Relaxed structures from a DFT study of As on Si's site at the perfect 60° dislocation in Si (Fd-3m)

They can include metastable forms and reference structures, such as a clean host or a free molecule. Learned potentials proposed many of the starting structures, and made any amorphous part.

The defect in the dipole's cell (AsSi575, charge -1), relaxed in r2SCAN:
576
Lattice="18.2425 -18.9558 -1.0481 21.6862 18.9558 0.6063 0 0 15.3992" pbc="T T T"
Si 23.876 -0.39 -0.178
Si 17.624 -2.761 -0.057
Si 26.018 0.485 -0.125
Si 19.824 -16.2 0.01
Si 22.108 -15.4 0.023
Si 15.475 -3.599 0.009
Si 22.11 -3.552 -0.027
Si 24.32 -2.731 -0.002
Si 15.467 -15.433 0.061
Si 15.634 -13.083 0.133
Si 22.274 -13.032 0.073
Si 17.84 -12.251 0.088
Si 24.547 -12.267 0.114
Si 17.89 -9.891 0.107
Si 24.594 -9.872 0.112
Si 20.101 -9.083 0.084
Si 13.497 -6.839 0.145
Si 20.051 -6.719 0.054
Si 26.841 -6.642 0.13
Si 15.638 -5.953 0.088
Si 22.262 -5.918 0.055
Si 11.297 -3.182 0.143
Si 13.536 -9.159 0.174
Si 26.848 -9.068 0.171
Si 29.087 -5.739 0.198
Si 29.08 -3.281 0.163
Si 11.339 -9.898 0.339
Si 10.892 -0.934 0.332
Si 31.502 -2.612 0.373
Si 9.127 -6.149 0.48
Si 38.802 -0.427 0.518
Si 32.12 -0.281 0.504
Si 34.45 0.41 0.503
Si 6.912 -6.792 0.6
Si 9.143 -3.862 0.587
Si 34.931 2.731 0.721
Si 4.989 -2.748 0.755
Si 30.788 3.82 0.907
Si 33.02 6.75 0.879
Si 5.435 -0.412 0.969
Si 7.71 0.31 1.038
Si 1.149 0.412 0.976
Si 30.806 6.106 1.009
Si 8.4 2.62 1.134
Si 28.599 9.858 1.134
Si 29.228 0.669 1.169
Si 28.706 2.928 1.249
Si 10.841 3.293 1.343
Si 10.841 5.748 1.299
Si 26.467 6.759 1.288
Si 13.085 9.068 1.319
Si 26.412 9.09 1.28
Si 24.303 13.062 1.345
Si 17.676 5.914 1.433
Si 24.303 5.932 1.386
Si 13.092 6.641 1.362
Si 19.888 6.71 1.427
Si 19.836 9.073 1.399
Si 15.341 9.868 1.377
Si 22.048 9.876 1.372
Si 22.095 12.236 1.394
Si 15.387 12.264 1.379
Si 17.662 13.025 1.416
Si 24.457 15.415 1.417
Si 15.621 2.727 1.496
Si 22.313 2.745 1.534
Si 17.829 3.548 1.513
Si 24.461 3.583 1.475
Si 17.827 15.393 1.468
Si 20.115 16.188 1.477
Si 13.973 -0.458 1.677
Si 20.547 -0.41 1.725
Si 16.111 0.389 1.666
Si 22.727 0.403 1.727
Si 27.247 -0.278 1.816
Si 18.752 -15.402 1.943
Si 18.756 -3.566 1.884
Si 14.373 -2.81 1.928
Si 20.94 -2.758 1.875
Si 16.513 -16.24 1.964
Si 18.927 -13.041 2.002
Si 21.166 -12.238 1.998
Si 21.218 -9.87 2.008
Si 16.796 -9.097 2.038
Si 23.455 -9.079 2.027
Si 16.739 -6.744 2.014
Si 23.418 -6.7 1.992
Si 18.922 -5.926 1.971
Si 25.651 -5.884 2.032
Si 12.363 -3.912 2.047
Si 25.542 -3.502 1.957
Si 27.771 -2.608 2.031
Si 14.58 -12.262 2.068
Si 14.614 -9.926 2.096
Si 27.974 -9.914 2.115
Si 30.226 -6.608 2.144
Si 12.433 -6.195 2.123
Si 10.235 -9.174 2.302
Si 32.516 -5.868 2.251
Si 32.632 -3.48 2.289
Si 10.228 -6.873 2.364
Si 34.981 -2.752 2.351
Si 35.48 -0.419 2.424
Si 31.2 0.685 2.439
Si 5.864 -5.968 2.547
Si 8.124 -2.955 2.546
Si 37.756 0.379 2.45
Si 5.937 -3.641 2.647
Si 33.967 3.612 2.677
Si 10.844 -0.901 2.777
Si 31.77 2.931 2.775
Si 34.064 5.94 2.776
Si 2.192 -0.398 2.899
Si 4.48 0.406 2.937
Si 8.566 -0.672 2.959
Si 4.954 2.744 2.995
Si 29.713 6.817 2.972
Si 29.695 9.12 3.032
Si 7.3 3.468 3.061
Si 7.421 5.86 3.095
Si 27.567 5.976 3.195
Si 9.709 6.605 3.2
Si 11.962 9.912 3.227
Si 25.32 9.908 3.2
Si 25.349 12.241 3.246
Si 12.147 2.626 3.323
Si 27.687 3.633 3.261
Si 14.283 5.881 3.307
Si 16.518 6.696 3.344
Si 23.195 6.726 3.308
Si 16.479 9.076 3.311
Si 23.139 9.079 3.287
Si 18.719 9.863 3.323
Si 18.77 12.231 3.336
Si 21.012 13.03 3.329
Si 25.57 2.781 3.408
Si 14.393 3.498 3.384
Si 21.176 3.556 3.438
Si 21.01 5.915 3.355
Si 21.188 15.39 3.39
Si 23.432 16.221 3.369
Si 12.685 0.306 3.504
Si 18.992 2.75 3.459
Si 17.223 -0.421 3.631
Si 19.388 0.402 3.622
Si 23.913 -0.395 3.69
Si 26.078 0.469 3.703
Si 22.106 -3.554 3.823
Si 17.634 -2.765 3.799
Si 24.319 -2.741 3.847
Si 19.82 -16.198 3.858
Si 15.475 -15.435 3.906
Si 22.103 -15.394 3.871
Si 22.272 -13.028 3.921
Si 17.843 -12.253 3.937
Si 20.1 -9.085 3.932
Si 20.049 -6.72 3.901
Si 15.64 -5.957 3.943
Si 22.261 -5.922 3.903
Si 15.487 -3.602 3.854
Si 11.219 -3.002 3.856
Si 15.634 -13.08 3.974
Si 24.545 -12.263 3.961
Si 17.89 -9.892 3.956
Si 24.593 -9.87 3.961
Si 26.849 -9.07 4.022
Si 13.512 -6.874 4.05
Si 26.841 -6.645 3.979
Si 29.093 -5.755 4.045
Si 29.081 -3.307 4
Si 13.544 -9.185 4.053
Si 11.339 -9.91 4.195
Si 31.52 -2.642 4.217
Si 9.136 -6.102 4.316
Si 32.145 -0.325 4.3
Si 6.921 -6.761 4.441
Si 9.135 -3.803 4.41
Si 38.8 -0.428 4.364
Si 34.452 0.4 4.359
Si 5.015 -2.749 4.619
Si 34.937 2.733 4.568
Si 33.018 6.738 4.735
Si 1.13 0.416 4.816
Si 30.808 3.782 4.767
Si 5.537 -0.423 4.859
Si 30.803 6.079 4.86
Si 7.88 0.289 4.976
Si 8.433 2.627 4.995
Si 28.6 9.886 4.976
Si 26.44 6.823 5.084
Si 26.401 9.14 5.102
Si 10.856 3.301 5.202
Si 10.847 5.752 5.153
Si 24.3 5.937 5.227
Si 13.097 6.642 5.214
Si 13.087 9.068 5.171
Si 19.835 9.074 5.248
Si 15.343 9.867 5.229
Si 22.048 9.878 5.219
Si 22.096 12.238 5.244
Si 15.389 12.26 5.231
Si 24.309 13.059 5.195
Si 15.607 2.728 5.342
Si 28.72 2.949 5.261
Si 24.454 3.584 5.313
Si 17.671 5.912 5.282
Si 19.885 6.709 5.275
Si 17.663 13.021 5.265
Si 17.83 15.388 5.316
Si 24.473 15.414 5.275
Si 20.114 16.186 5.325
Si 22.304 2.752 5.373
Si 17.822 3.544 5.361
Si 13.839 -0.502 5.497
Si 16.004 0.379 5.496
Si 20.542 -0.412 5.564
Si 22.705 0.407 5.552
Si 18.758 -3.57 5.738
Si 20.94 -2.759 5.725
Si 27.245 -0.319 5.689
Si 16.517 -16.233 5.816
Si 18.757 -15.402 5.798
Si 23.416 -6.702 5.843
Si 18.929 -5.929 5.822
Si 12.29 -3.74 5.81
Si 25.539 -3.504 5.806
Si 14.376 -2.811 5.765
Si 18.929 -13.041 5.854
Si 14.597 -12.277 5.924
Si 21.167 -12.239 5.851
Si 21.218 -9.871 5.86
Si 16.801 -9.096 5.889
Si 23.456 -9.082 5.878
Si 16.746 -6.741 5.865
Si 12.386 -6.065 5.939
Si 25.651 -5.886 5.883
Si 27.787 -2.636 5.876
Si 14.631 -9.952 5.955
Si 27.975 -9.912 5.967
Si 30.229 -6.608 5.998
Si 10.24 -9.148 6.142
Si 32.519 -5.872 6.104
Si 32.644 -3.485 6.146
Si 10.221 -6.846 6.204
Si 34.99 -2.757 6.201
Si 35.496 -0.424 6.274
Si 37.773 0.385 6.301
Si 31.388 0.649 6.268
Si 5.881 -5.958 6.402
Si 8.186 -2.952 6.42
Si 29.101 0.876 6.404
Si 5.982 -3.628 6.511
Si 34.007 3.621 6.536
Si 31.82 2.938 6.632
Si 34.077 5.947 6.629
Si 2.167 -0.398 6.728
Si 4.437 0.417 6.746
Si 4.95 2.748 6.837
Si 29.709 6.848 6.807
Si 8.77 -0.727 6.916
Si 7.298 3.481 6.902
Si 7.418 5.869 6.941
Si 29.7 9.147 6.87
Si 27.504 6.161 7.023
Si 9.708 6.609 7.05
Si 27.578 3.877 7.06
Si 23.14 9.084 7.135
Si 11.962 9.913 7.079
Si 25.324 9.912 7.053
Si 25.36 12.247 7.099
Si 12.151 2.596 7.183
Si 25.559 2.793 7.243
Si 14.391 3.488 7.239
Si 14.282 5.875 7.161
Si 21.01 5.918 7.203
Si 16.517 6.692 7.196
Si 23.196 6.731 7.154
Si 16.479 9.073 7.162
Si 18.718 9.86 7.174
Si 18.768 12.229 7.188
Si 21.009 13.027 7.179
Si 21.18 15.388 7.238
Si 23.419 16.218 7.212
Si 18.989 2.751 7.305
Si 21.172 3.558 7.283
Si 17.207 -0.418 7.446
Si 12.752 0.281 7.428
Si 23.823 -0.397 7.517
Si 19.378 0.401 7.45
Si 25.966 0.446 7.516
Si 17.622 -2.76 7.642
Si 19.826 -16.202 7.713
Si 22.11 -15.401 7.725
Si 15.474 -3.597 7.709
Si 22.105 -3.555 7.672
Si 24.313 -2.733 7.693
Si 15.488 -15.433 7.767
Si 15.641 -13.082 7.835
Si 22.275 -13.032 7.774
Si 24.549 -12.267 7.815
Si 17.845 -12.25 7.789
Si 17.892 -9.89 7.808
Si 24.595 -9.871 7.813
Si 20.102 -9.083 7.784
Si 13.499 -6.834 7.845
Si 20.049 -6.72 7.754
Si 26.844 -6.64 7.831
Si 15.64 -5.95 7.788
Si 22.26 -5.921 7.754
Si 11.298 -3.179 7.843
Si 13.541 -9.152 7.873
Si 26.851 -9.067 7.874
Si 29.096 -5.746 7.899
Si 29.096 -3.291 7.859
Si 11.343 -9.882 8.039
Si 10.893 -0.93 8.032
Si 31.544 -2.624 8.067
Si 9.128 -6.142 8.179
Si 38.808 -0.427 8.224
Si 32.239 -0.317 8.188
Si 34.515 0.394 8.229
Si 6.912 -6.782 8.298
Si 9.144 -3.857 8.286
Si 34.958 2.73 8.428
Si 4.99 -2.749 8.455
Si 30.806 3.846 8.584
Si 33.028 6.768 8.576
Si 5.434 -0.412 8.668
Si 7.709 0.309 8.738
Si 1.154 0.408 8.679
Si 30.812 6.131 8.692
Si 8.4 2.62 8.834
Si 28.595 9.87 8.83
Si 29.062 0.911 8.856
Si 28.644 3.165 8.963
Si 10.841 3.293 9.044
Si 10.841 5.748 8.999
Si 26.419 6.847 8.978
Si 13.086 9.068 9.023
Si 26.388 9.155 8.977
Si 24.305 13.057 9.043
Si 17.676 5.916 9.132
Si 24.288 5.939 9.079
Si 13.094 6.641 9.064
Si 19.889 6.711 9.126
Si 19.837 9.075 9.098
Si 15.344 9.866 9.081
Si 22.049 9.878 9.069
Si 22.095 12.237 9.093
Si 15.389 12.261 9.086
Si 17.665 13.022 9.118
Si 24.458 15.412 9.116
Si 15.621 2.728 9.196
Si 22.294 2.753 9.224
Si 17.829 3.55 9.213
Si 24.443 3.585 9.155
Si 17.833 15.39 9.173
Si 20.12 16.188 9.18
Si 13.973 -0.456 9.379
Si 20.516 -0.412 9.418
Si 16.111 0.391 9.367
Si 22.683 0.41 9.413
Si 27.185 -0.274 9.476
Si 18.758 -15.399 9.648
Si 18.753 -3.567 9.583
Si 14.375 -2.807 9.629
Si 20.935 -2.758 9.573
Si 16.522 -16.237 9.675
Si 18.931 -13.038 9.704
Si 21.169 -12.235 9.699
Si 21.221 -9.867 9.709
Si 16.795 -9.098 9.738
Si 23.458 -9.074 9.727
Si 16.737 -6.745 9.714
Si 23.422 -6.693 9.691
Si 18.92 -5.928 9.671
Si 25.655 -5.871 9.732
Si 12.364 -3.907 9.747
Si 25.546 -3.484 9.653
Si 27.787 -2.588 9.719
Si 14.578 -12.264 9.767
Si 14.612 -9.927 9.795
Si 27.975 -9.914 9.817
Si 12.436 -6.19 9.822
Si 30.226 -6.603 9.852
Si 10.238 -9.161 10.001
Si 32.516 -5.866 9.958
Si 32.635 -3.476 10.007
Si 31.176 0.695 10.02
Si 10.23 -6.862 10.064
Si 34.984 -2.756 10.056
Si 5.864 -5.967 10.25
Si 8.124 -2.954 10.248
Si 35.501 -0.427 10.156
Si 37.772 0.382 10.163
Si 5.937 -3.64 10.348
Si 33.963 3.607 10.368
Si 10.845 -0.899 10.477
Si 31.758 2.935 10.45
Si 34.06 5.938 10.47
Si 2.196 -0.402 10.603
Si 4.482 0.404 10.639
Si 8.566 -0.671 10.659
Si 4.955 2.743 10.697
Si 29.714 6.838 10.66
Si 29.698 9.137 10.726
Si 7.3 3.467 10.762
Si 7.421 5.859 10.796
Si 27.594 3.814 10.925
Si 27.523 6.115 10.882
Si 9.709 6.605 10.901
Si 11.961 9.915 10.93
Si 25.314 9.92 10.921
Si 12.149 2.627 11.024
Si 14.285 5.881 11.009
Si 16.521 6.695 11.047
Si 23.192 6.729 11.009
Si 16.481 9.076 11.015
Si 23.136 9.082 10.988
Si 18.722 9.861 11.026
Si 18.772 12.229 11.04
Si 25.346 12.249 10.957
Si 21.014 13.028 11.032
Si 25.543 2.806 11.092
Si 14.395 3.497 11.086
Si 21.173 3.559 11.139
Si 21.007 5.918 11.058
Si 21.189 15.389 11.094
Si 23.435 16.215 11.072
Si 12.686 0.306 11.206
Si 18.991 2.75 11.16
Si 17.223 -0.421 11.335
Si 19.387 0.404 11.328
Si 23.866 -0.386 11.358
Si 26.014 0.483 11.372
Si 22.106 -3.55 11.52
Si 17.634 -2.765 11.499
Si 24.317 -2.727 11.543
Si 19.824 -16.197 11.562
Si 15.464 -15.432 11.607
Si 22.106 -15.392 11.573
Si 22.274 -13.025 11.622
Si 17.84 -12.252 11.637
Si 20.1 -9.083 11.632
Si 20.049 -6.718 11.6
Si 15.64 -5.956 11.644
Si 22.261 -5.918 11.602
Si 15.488 -3.601 11.554
Si 11.22 -3.001 11.557
Si 15.63 -13.08 11.675
Si 24.547 -12.26 11.661
Si 17.889 -9.892 11.656
Si 24.595 -9.866 11.661
Si 26.85 -9.064 11.721
Si 13.513 -6.873 11.749
Si 26.843 -6.636 11.679
Si 29.089 -5.733 11.748
Si 29.083 -3.274 11.706
Si 13.545 -9.183 11.753
Si 11.34 -9.905 11.893
Si 31.511 -2.598 11.914
Si 9.136 -6.101 12.019
Si 32.074 -0.254 12.008
Si 6.922 -6.763 12.143
Si 9.135 -3.802 12.112
Si 38.806 -0.429 12.074
Si 34.416 0.408 12.055
Si 5.015 -2.75 12.322
Si 34.923 2.731 12.266
Si 30.805 3.811 12.438
Si 33.02 6.745 12.428
Si 1.135 0.418 12.519
Si 30.803 6.101 12.549
Si 5.538 -0.425 12.561
Si 7.881 0.289 12.677
As 29.137 0.741 12.66
Si 8.434 2.626 12.695
Si 28.602 9.884 12.681
Si 28.679 3.037 12.798
Si 26.438 6.83 12.829
Si 26.401 9.146 12.827
Si 10.857 3.301 12.902
Si 10.848 5.752 12.854
Si 24.297 5.944 12.931
Si 13.097 6.643 12.914
Si 13.087 9.07 12.873
Si 15.342 9.87 12.931
Si 22.05 9.876 12.924
Si 22.098 12.236 12.947
Si 15.387 12.264 12.937
Si 24.31 13.057 12.908
Si 15.61 2.727 13.044
Si 24.448 3.593 13.016
Si 17.673 5.91 12.985
Si 19.887 6.707 12.981
Si 19.836 9.072 12.952
Si 17.663 13.021 12.968
Si 17.829 15.387 13.022
Si 24.474 15.413 12.982
Si 20.113 16.186 13.028
Si 22.302 2.754 13.077
Si 17.826 3.542 13.065
Si 13.841 -0.503 13.2
Si 16.007 0.377 13.201
Si 20.555 -0.409 13.269
Si 22.721 0.413 13.262
Si 18.76 -3.57 13.438
Si 20.943 -2.758 13.426
Si 27.167 -0.265 13.378
Si 16.507 -16.234 13.516
Si 18.75 -15.403 13.496
Si 21.166 -12.237 13.55
Si 23.421 -6.693 13.541
Si 18.928 -5.93 13.522
Si 12.29 -3.743 13.511
Si 25.546 -3.483 13.505
Si 14.375 -2.813 13.466
Si 18.926 -13.041 13.553
Si 14.58 -12.289 13.622
Si 21.219 -9.868 13.559
Si 16.796 -9.101 13.588
Si 23.458 -9.076 13.577
Si 16.744 -6.745 13.564
Si 12.385 -6.069 13.639
Si 25.655 -5.872 13.582
Si 27.784 -2.582 13.581
Si 14.623 -9.96 13.655
Si 27.975 -9.909 13.665
Si 30.224 -6.597 13.698
Si 10.238 -9.157 13.843
Si 32.513 -5.85 13.803
Si 32.625 -3.455 13.849
Si 10.219 -6.853 13.904
Si 34.98 -2.745 13.9
Si 35.472 -0.413 13.969
Si 37.755 0.381 13.999
Si 31.135 0.687 14.008
Si 5.882 -5.962 14.105
Si 8.186 -2.953 14.121
Si 5.982 -3.631 14.212
Si 33.954 3.594 14.225
Si 31.744 2.935 14.335
Si 34.056 5.926 14.325
Si 2.17 -0.395 14.429
Si 4.439 0.417 14.447
Si 4.953 2.749 14.537
Si 29.717 6.831 14.513
Si 8.77 -0.729 14.617
Si 7.3 3.482 14.602
Si 7.42 5.87 14.64
Si 29.699 9.133 14.573
Si 27.543 6.054 14.718
Si 9.709 6.612 14.749
Si 27.633 3.739 14.772
Si 23.144 9.081 14.841
Si 11.962 9.921 14.776
Si 25.331 9.9 14.778
Si 25.364 12.239 14.812
Si 12.151 2.595 14.883
Si 25.552 2.801 14.949
Si 14.392 3.487 14.939
Si 14.281 5.873 14.86
Si 21.015 5.915 14.909
Si 16.516 6.691 14.896
Si 23.201 6.728 14.863
Si 16.478 9.072 14.862
Si 18.717 9.859 14.875
Si 18.768 12.227 14.889
Si 21.008 13.026 14.88
Si 21.18 15.386 14.939
Si 23.418 16.222 14.913
Si 18.996 2.749 15.01
Si 21.182 3.554 14.994
Si 17.217 -0.418 15.149
Si 12.751 0.279 15.128
Si 19.392 0.401 15.158
